Crystal	Symmetry	System	Functional	Remark	Result
CdZnGe2P4	I-4	In on Cd's site	r2SCAN with HSE06 band edges	-	transition level ε(+/0) measured from the VBM 1.82 eV; donor ionization energy (+/0) 0.02 eV
rutile TiO2	P42/mnm	Si incorporated on the Ti sublattice (SiTi), at the defect's most favorable μ limit	r2SCAN with HSE06 band edges	-	formation energy with the Fermi level at midgap 0.96 eV
CuLuSrS3	Cmcm	Sm incorporated on the Lu sublattice (SmLu), at the defect's most favorable μ limit	r2SCAN with HSE06 band edges	-	formation energy in the 0 charge state with the Fermi level at the valence band maximum 0.13 eV
NbS2Br2	P-1	-	HSE	-	calculated band gap energy E_g of the free-standing monolayer 2.62 eV
GaMg2CuSe4	I-42m	hole trapped by its own lattice distortion	r²SCAN	no self-trapped carrier was found	E_ST 0.00 eV
α-Al2O3	R-3c	Si incorporated on the Al sublattice (SiAl)	r²SCAN	some electrons of Si_Al(-2) may be the host's own	transition level ε(−/2−) measured from the VBM 6.89 eV
Ir0.75Al0.25F3	R-3c	randomly mixed alloy	HSE	-	calculated band gap 3.51 eV
Ta2MnSe6(2 0 -1) surface	C2/m	Se termination above 2 Se	r2SCAN+rVV10	-	m_loc of the uppermost Mn sites 3.37 Bohr magnetons
TiSrN2	P4/nmm	Sr self-interstitial (Sr_i)	r2SCAN with HSE06 band edges	further charges may be stable	transition level ε(2+/+) measured from the VBM 1.93 eV; transition level ε(2+/+) measured down from the CBM 0.03 eV; transition level ε(+/0) measured from the VBM 1.95 eV; donor ionization energy (+/0) 0.01 eV
In2Ba4Te2S5(0 0 1) surface	P4/mbm	a half-occupied layer of Te termination above In	r2SCAN+rVV10	-	occupied surface-state level above the bulk VBM 0.54 eV; offset of the empty surface band minimum below the bulk CBM 0.22 eV; isotropic part of the surface stress tensor (positive for tension) 0.1 N/m
NbHf2Sb(0 0 1) surface	P4/mmm	a half-occupied layer of Sb termination above Hf	r²SCAN	-	isotropic part of the surface stress tensor (positive for tension) 3.7 N/m
AlGa3O6	P-1	Mg incorporated on the Al sublattice (MgAl)	HSE	further charges may be stable	acceptor ionization energy (0/−) 0.71 eV; transition level ε(0/−) measured down from the CBM 3.92 eV
BeAg2GeSe4	I-4	Ag monovacancy (VAg), 2a site (0, 0, 0), most favorable growth conditions for the defect	r2SCAN with HSE06 band edges	-	formation energy with the Fermi level at midgap 0.06 eV
DySe(1 1 0) surface	Fm-3m	a half-occupied layer of DySe termination above DySe	r²SCAN	-	vacuum work function 2.49 eV
B-Ta2O5	-	Ru incorporated on the Ta sublattice (RuTa)	r2SCAN with HSE06 band edges	further charges may be stable	300 K emission peak width (FWHM) for capture of a VBM hole by the -1 charge state 0.58 eV
n = 2 Ruddlesden–Popper Ti2Sr3O7	-	H at an interstitial site (H_i)	DD-RSH-CAM	-	transition level ε(+/−) measured from the VBM 4.06 eV; transition level ε(+/−) measured down from the CBM 0.60 eV
sphalerite ZnSe	-	vacancy–N defect pair (VZn–NSe)	r²SCAN	N_Se–v_Zn can rearrange into a lower defect	transition level ε(2−/3−) measured from the VBM 1.93 eV
sulvanite NbCu3S4	-	hole trapped by its own lattice distortion	r²SCAN	no self-trapped carrier was found	E_ST 0.00 eV
C0.067Sn0.933	Fd-3m	randomly mixed alloy	r²SCAN	-	mixing energy 215.4 meV atom⁻¹; alloy interaction parameter 3.462 eV per shared site; density ρ 5.73 g/cc; volume in excess of the Vegard's law prediction 0.3 %
MoFeN2(10-14) surface	P63/mmc	N termination above FeMo	r²SCAN	-	specific surface energy 2.22 J/m2
CdHgTe2	P-4m2	neutral Cd monovacancy (VCd), Cd-rich conditions	r2SCAN+rVV10	-	formation enthalpy 2.09 eV
γ-InSe	-	F incorporated on the Se sublattice (FSe), 3a site (0, 0, 0.28), most favorable growth conditions for the defect	r2SCAN+rVV10 with HSE06 band edges	further charges may be stable	formation energy with the Fermi level at midgap 1.08 eV
LiEuSb	Pnma	(100) surface, ending in half a plane of Eu over Li	r2SCAN+rVV10	-	m_loc of the uppermost Eu sites 6.96 Bohr magnetons
monoclinic wolframite NbScO4(0 1 1) surface	-	O termination above Sc, from the bulk band edges	HSE	-	electron affinity (EA) 1.92 eV